Simulation summary

1. gas-phase reaction Si(CH3)3(OH) → C2H6 + Si(CH3)(OH): RPBE//PBE0-D3(BJ) (remark: not checked against measurements) reaction enthalpy at 298 K 194.0 kJ/mol
2. vapor-phase ligand metathesis of Ta(CH3O)5 with BH3 giving TaH(CH3O)4 and BH2OCH3: ωB97M-V//ωB97X-D3(BJ) (remark: not checked against measurements) reaction enthalpy at 298 K -28.2 kJ/mol, Gibbs energy of reaction at 100 °C and 1 bar -35.2 kJ/mol, Gibbs energy of reaction at 200 °C and 1 bar -37.0 kJ/mol, Gibbs energy of reaction at 300 °C and 1 bar -38.7 kJ/mol, Gibbs energy of reaction at 400 °C and 1 bar -40.4 kJ/mol
3. gas-phase reaction SiI4 + NH3 → SiI3(NH2) + HI: CCSD(T)//PBE0-D3(BJ) reaction enthalpy at 298 K 8.9 kJ/mol
4. gas-phase reaction H2O + Si(NH2)(OSiH3)3 → NH3 + Si(OH)(OSiH3)3, second reactant: a molecular model of an amino group on oxide; surface modeled: silicon oxynitride: ωB97M-V//ωB97X-D3(BJ) (remark: not checked against measurements) reaction enthalpy at 298 K -42.6 kJ/mol, Gibbs energy of reaction at 100 °C and 1 bar -43.4 kJ/mol, Gibbs energy of reaction at 200 °C and 1 bar -43.2 kJ/mol, Gibbs energy of reaction at 300 °C and 1 bar -42.9 kJ/mol, Gibbs energy of reaction at 400 °C and 1 bar -42.5 kJ/mol
5. gas-phase reaction Ru(acac)3 + H2O → Ru(OH)(acac)2 + Hacac, acac: acetylacetonato: ωB97M-V//PBE0-D3(BJ) (remark: not checked against measurements) reaction enthalpy at 298 K 144.4 kJ/mol, Gibbs energy of reaction at 298 K and 1 bar 126 kJ/mol, Gibbs energy of reaction at 500 K and 1 bar 111 kJ/mol, Gibbs energy of reaction at 700 K and 1 bar 97 kJ/mol
6. gas-phase reaction Si(NEt2)4 + H2O → Si(NEt2)3(OH) + HNEt2: ωB97M(2)//PBE0-D3(BJ) (remark: not checked against measurements) reaction enthalpy at 298 K -42.6 kJ/mol
7. gas-phase reaction cyclo[C(CH2CH3)(SiI3)CHCHCHCH] → EtCp + SiI3: rev-vdW-DF2//PBE0-D3(BJ) (remark: not checked against measurements) reaction enthalpy at 298 K 233.8 kJ/mol
8. gas-phase oxidative addition Rh(C2H4)(acac) + NH3 → RhH(C2H4)(acac)(NH2), acac: acetylacetonate: PW6B95-D3(BJ)//ωB97X-D3(BJ) (remark: the same calculation in ωB97M-V missed its lab check on transition metals' reaction enthalpies) reaction enthalpy at 298 K -11.4 kJ/mol
9. gas-phase reaction CH3C(CH3)NCCH → CH3C(CH2)NCCH + H: CCSD(T)//PBE0-D3(BJ) reaction enthalpy at 298 K 364.6 kJ/mol
10. the gas-phase oxidative addition Ni(CO)3 + NH3 → NiH(NH2)(CO)3: PBE0-D3(BJ)//ωB97X-D3(BJ) (remark: the same calculation in ωB97M-V missed its lab check on transition metals' reaction enthalpies; a species has a lower, rearranged form) reaction enthalpy at 298 K 151.0 kJ/mol
11. the gas-phase protolysis RuCp2 + N2H4 → Ru(NH2NH)Cp + CpH: ωB97M-V//ωB97X-D3(BJ) (remark: this method missed its lab check on transition metals' reaction enthalpies) reaction enthalpy at 298 K 233.7 kJ/mol, Gibbs energy of reaction at 100 °C and 1 bar 215.2 kJ/mol, Gibbs energy of reaction at 200 °C and 1 bar 210.6 kJ/mol, Gibbs energy of reaction at 300 °C and 1 bar 206.1 kJ/mol, Gibbs energy of reaction at 400 °C and 1 bar 201.6 kJ/mol
12. homogeneous gas-phase protolytic reaction between SiH2Cl2 and CH3OH producing SiH2ClOCH3 and HCl: PBE0-D3(BJ)//ωB97X-D3(BJ) reaction enthalpy at 298 K -9.7 kJ/mol
13. gas-phase abstraction Ir(MeCp)(chd) + H → Ir(cyclo[CH2CHCHCHCHCH])(MeCp) + H2, chd: 1,3-cyclohexadiene: r²SCAN-D4//ωB97X-D3(BJ) (remark: the same calculation in ωB97M-V missed its lab check on transition metals' reaction enthalpies) reaction enthalpy at 298 K -76.3 kJ/mol
14. gas-phase reaction Al(CH3CH(CH2)CH3)2(hfac) → Al(CH3CH(CH2)CH3)2 + hfac, hfac: hexafluoroacetylacetonate: optB88-vdW//PBE0-D3(BJ) (remark: not checked against measurements) reaction enthalpy at 298 K 567.7 kJ/mol
15. gas-phase reaction CH2CHCHCCCH2 → CH2CCHCCCH2 + H: optB88-vdW//PBE0-D3(BJ) (remark: not checked against measurements) reaction enthalpy at 298 K 376.8 kJ/mol
16. the gas-phase reaction Ir(C5Me5)(chd) + NH3 → Ir(NH2)(chd) + C5Me5H, chd: 1,3-cyclohexadiene: ωB97M(2)//PBE0-D3(BJ) (remark: not checked against measurements) reaction enthalpy at 298 K 231.4 kJ/mol
17. the gas-phase reaction SiBr2I2 → SiBrI2 + Br: r²SCAN+rVV10//PBE0-D3(BJ) (remark: not checked against measurements) reaction enthalpy at 298 K 341.8 kJ/mol
18. gas-phase reaction MoO2HI → MoO2 + HI: ωB97M-V//PBE0-D3(BJ) (remark: not checked against measurements) reaction enthalpy at 298 K 295.6 kJ/mol, Gibbs energy of reaction at 298 K and 1 bar 251 kJ/mol, Gibbs energy of reaction at 500 K and 1 bar 222 kJ/mol, Gibbs energy of reaction at 700 K and 1 bar 192 kJ/mol
19. gas-phase reaction SbH2(NMe2) → SbH3 + MeN=CH2: r²SCAN-D4//PBE0-D3(BJ) (remark: not checked against measurements) reaction enthalpy at 298 K 73.3 kJ/mol
20. gas-phase abstraction SiH(N(CH3)2)3 + H → Si(N(CH3)2)3 + H2: ωB97M-V//ωB97X-D3(BJ) reaction enthalpy at 298 K -30.2 kJ/mol, Gibbs energy of reaction at 100 °C and 1 bar -46.9 kJ/mol, Gibbs energy of reaction at 200 °C and 1 bar -51.2 kJ/mol, Gibbs energy of reaction at 300 °C and 1 bar -55.4 kJ/mol, Gibbs energy of reaction at 400 °C and 1 bar -59.5 kJ/mol
21. vapor-phase conversion of RhCl(CO) into Rh(SiH2Cl)Cl2(CO) via SiH2Cl2 oxidative addition: CCSD(T)//ωB97X-D3(BJ) (remark: the same calculation in ωB97M-V missed its lab check on transition metals' reaction enthalpies) reaction enthalpy at 298 K -92.6 kJ/mol
22. vapor-phase ligand metathesis of TaBr5 with AlCl3 giving TaBr4Cl and AlBrCl2: r²SCAN-D4//ωB97X-D3(BJ) (remark: not checked against measurements) reaction enthalpy at 298 K -2.2 kJ/mol
23. WF6 + HN(CH3)2 → W(N(CH3)2)F5 + HF (protonolysis, gas phase): r²SCAN-D4//ωB97X-D3(BJ) (remark: the same calculation in ωB97M-V missed its lab check on transition metals' reaction enthalpies) reaction enthalpy at 298 K 22.3 kJ/mol
24. the gas-phase reaction ZnH2 + HF → ZnHF + H2: ωB97M-V//PBE0-D3(BJ) (remark: not checked against measurements) reaction enthalpy at 298 K -71.6 kJ/mol, Gibbs energy of reaction at 298 K and 1 bar -68 kJ/mol, Gibbs energy of reaction at 500 K and 1 bar -66 kJ/mol, Gibbs energy of reaction at 700 K and 1 bar -65 kJ/mol